Within PET-MAD-S 1.6 (machine-learned potential), ZrTiPdIn (P4mm) is found to have an elastic constant C44 of 58.43 GPa, a Poisson's ratio (Hill average) of 0.347, a longitudinal speed of sound in a polycrystal of 4.253 km/s, a transverse speed of sound in a polycrystal of 2.058 km/s and an elastic Debye temperature of 260.0 K.

In experiments on AgInSe2 (I-42d), the band gap is 1.18 eV. Within TASK, chalcopyrite AgInSe2 (I-42d) is found to have a theoretical widest gap near the Fermi level of 1.036 eV and a theoretical gap between filled and empty levels of 1.036 eV.

A neutral Si vacancy in HfSiC2 (Pmc21) (32-atom cell, from the pure elements) was studied in optB88-vdW (remark: doubtful: it includes the strain energy of another functional's geometry), where its defect formation energy equals 4.33 eV.

alpha-SnF<sub>2</sub> was studied in DD-RSH-CAM, where its theoretical widest gap near the Fermi level equals 5.059 eV and its theoretical gap between filled and empty levels equals 5.059 eV.